When an F atom (bonded to Hf of the surface; accepting an H bond from O) of reacted NF3 (split into FNO (with O from the slab, with no bond to the surface) and 2 × F (on Hf)) on hydroxylated m-HfO$_{2}$($\bar{1}$11) with 2.3 terminal OH, 2.3 bridging OH and 2.3 H$_{2}$O per nm² (coverage = 0.76/nm2) is calculated with HSE06 ΔSCF on r2SCAN+rVV10 geometries (remark: its lab check passed, but had no case like this; other products may be lower), the E$_{B}$(F 1s) (adsorbate-free surface E$_{vac}$ = 0, calibrated to one experimental line) is 689.03 eV.